DFT results

We ran r2SCANh on Mg2Hg2ZnTe5 (space group R3m) (R3m order with 0% unlike pairs) (remark: doubtful: it includes the strain energy of another functional's geometry) and found that its ΔE relative to the R3m ordered structure (25% unlike pairs) is 2.357 meV atom⁻¹.